Within DFT (r2SCAN), monoclinic Ni2Co8Pt in C2/m, #12 is found to have a mean distance from Ni to its 12 nearest neighbours of 2.483 Å. monoclinic NiPtAg4Cu10 in Pm, #6 was studied in DFT (r2SCAN), where its mean distance from Ni to its 12 nearest neighbours equals 2.676 Å and its mean distance from Pt to its 12 nearest neighbours equals 2.693 Å. monoclinic FeCo6Ni2 in C2/m, #12 was studied in DFT (r2SCAN), where its mean distance from Ni to its 12 nearest neighbours equals 2.483 Å. orthorhombic NiPd4Ag3 in Fmmm, #69 was studied in DFT (PBEsol), where its mean distance from Ni to its 12 nearest neighbours equals 2.735 Å.